Simulation summary

formula; space group; system; theory; remark; result; experimental value
ScB4; P4/mbm; -; r²SCAN; -; total magnetic moment per atom 0.00 μB per atom; -
triclinic Nb₃O₈V₃; P-1; -; r2SCAN+U; -; calculated smallest direct band-gap energy Eg,dir 1.33 eV; -
tetragonal AlNOZn; P4₁2₁2; -; r2SCANh; -; total (electronic + ionic) dielectric constant 22.5; -
NaTl-type LiZn; Fd-3m; spin-orbit: if heavy; anisotropic Eliashberg theory in r2SCAN; -; Tc (anisotropic Eliashberg, r2SCAN, any SOC correction included) 0.6 K; -
LiGaTi2O6; R3; -; r2SCANh; without LO-TO splitting; top zone-centre optical mode 772 1/cm; -
orthorhombic CaMgS₈Tm₅; Immm; -; GGA-PBEsol; -; compression modulus 88 GPa; -
orthorhombic Be₇N₆Si; Pmm2; -; r²SCAN; -; compression modulus 235 GPa; -
rhombohedral sodium niobate; R3c; -; a fit to the RPA's screening (on r2SCAN's bands); -; screening parameter 1.35 Å⁻¹; -
GaSi4As; P212121; (013) surface; r²SCAN; -; surface energy per unit area 1.24 J/m²; -
monoclinic AgIr₃O₈; P2; -; r²SCAN; -; total magnetic moment per atom 0.00 μB per atom; -
orthorhombic strontium pyroantimonate; Imma; -; r²SCAN; -; "density 5.87 g/cm³; formation energy ΔEcp relative to the most competing phases -52 meV per atom; E_coh 4.93 eV atom⁻¹"; -
triclinic B₄O₁₂Si₃; P1; -; r2SCAN+rVV10; -; atomic volume 12.2 A^3/atom; -
triclinic Ge₂Te₃; P1; -; strained cells' levels (r2SCAN, without spin-orbit coupling); -; CBM deformation potential E_def 0.7 eV; -
tetragonal sodium zinc antimonide; P4/nmm; -; r²SCAN; -; E_form -0.41 eV atom⁻¹; -
orthorhombic Be₂ClF₇; Ama2; (011) face; r2SCAN+rVV10; -; surface energy per unit area 0.48 J/m²; -
keutschite (AgAsCu₂S₄); -; -; r²SCAN; -; largest eigenvalue of κ_lat (r2SCAN, phonon BTE, T = 300 K) 1.34 W/mK; -
tetragonal LiO₂Ti; I4₁/amd; -; r²SCAN; the magnetic order is undecided; "maximum on-site magnetic moment 0.29 μ_B; saturation magnetic polarisation Js 0.00 T; magnitude of the spin polarization at the Fermi level 0.00 %; min(E_non-FM) − EFM -5 meV per magnetic atom"; -
tetragonal CdLa₂Sr₂Tl₂Zn; P-4m2; -; r²SCAN; -; "density 6.96 g/cm³; formation energy ΔEcp relative to the most competing phases 24 meV per atom; E_coh 2.70 eV atom⁻¹; total density of states (TDOS) at EF 0.42 per eV per atom"; -
orthorhombic BaTe₄; Cmmm; non-spin-polarized; r2SCAN+rVV10; -; atomic volume 36.5 A^3/atom; -
orthorhombic O₆Pt₂Ti; Pbcn; -; r2SCAN+U; -; "BTE-calculated LTC along the a axis at 300 K using r2SCAN+U 27.94 W/mK; lattice thermal conductivity along the b axis at 300 K (BTE, r2SCAN+U) 20.14 W/mK; c-axis lattice thermal conductivity at 300 K from the Boltzmann transport equation with r2SCAN+U 32.09 W/mK; lattice thermal conductivity along the most conductive direction at 300 K (BTE, r2SCAN+U) 32.09 W/mK; phonon mean free path at 50% cumulative lattice thermal conductivity at 300 K (BTE, r2SCAN+U) 139.0 nm; directionally averaged isotopically pure lattice thermal conductivity κ_lat at 300 K from the Boltzmann transport equation with r²SCAN+U 26.96 W/mK"; -
tetragonal cadmium diarsenide; I4₁22; -; r²SCAN; -; clamped-ion permittivity ε∞ computed with the r2SCAN functional 12.44; electronic permittivity = 10 (high-frequency reflectivity)
orthorhombic AgAuCsTaTe₄; Ama2; -; HSE; -; calculated energy gap 1.86 eV; -
tetragonal Br₄CdZn; I4₁cd; -; r2SCAN+rVV10; -; "G-modulus 7 GPa; Young's modulus of elasticity 17 GPa"; -
monoclinic In₂S₅Ti; C2/m; (111) face; r2SCAN+rVV10; -; surface energy per unit area 0.48 J/m²; -
monoclinic B₂Pd₅; C2/c; -; r²SCAN; -; "density 10.56 g/cm³; formation energy ΔEcp relative to the most competing phases 8 meV per atom; E_coh 4.95 eV atom⁻¹; total density of states (TDOS) at EF 0.31 per eV per atom"; density = 10.684 g/cm³ (X-ray)
hexagonal As₂O₉Si₃; P-62c; -; r2SCAN, static, by perturbation theory; -; "largest zero-frequency second-harmonic coefficient d for co-polarized fields 1.09 pm/V; powder average of the second-order non-linear coefficient d at zero frequency 0.75 pm/V"; -
triclinic Nb₂Se₉; P-1; -; r2SCAN+rVV10; -; compression modulus 21 GPa; -
monoclinic BeSe₃Si; Cm; -; r²SCAN; -; compression modulus 40 GPa; -
KBa2AlTe4; Pnma; -; r2SCAN+rVV10; -; "density 4.75 g/cm³; formation energy ΔEcp relative to the most competing phases 49 meV per atom; E_coh 3.88 eV atom⁻¹"; -
tetragonal Ga₄S₄Si; I-4; -; HSE; -; "calculated smallest direct band-gap energy Eg,dir 3.02 eV; density 3.60 g/cm³; formation energy ΔEcp relative to the most competing phases 48 meV per atom"; -
rhombohedral AcGe₃; R-3m; -; r²SCAN; -; "G-modulus 30 GPa; Young's modulus of elasticity 78 GPa"; -
orthorhombic CaCdPt₂Sr; Pnma; -; r²SCAN; -; "phonon-limited resistivity at 300 K along the most conductive direction (r2SCAN) 32.14 μΩ-cm; resistivity anisotropy ρ_max/ρ_min (r2SCAN) 1.35; phonon-limited resistivity at 77 K from the Ziman formula (r2SCAN) 8.18 μΩ-cm; r2SCAN phonon-limited TCR at 300 K 0.340 % per K; r2SCAN Drude scattering time τ at 300 K 9.8 fs; intraband plasma energy at the r2SCAN level 3.71 eV"; -